According to WC, rhombohedral Al6N5P (R3) (remark: doubtful: it includes the strain energy of another functional's geometry) has a ΔH_f of -1.19 eV per atom.